First-principles data

cubic La<sub>2</sub>InSi [Fm-3m], lattice parameters set to La<sub>2</sub>InGa values by DFT-r2SCAN => density of states within about 0.2 eV of the Fermi level 0.769 states/eV per atom, mean Fermi velocity 4.184 10⁵ m/s, Drude plasma energy (mean over directions) 4.053 eV, resistivity times mean free path, ρλ (mean over directions) 18.55 10⁻¹⁶ Ω m²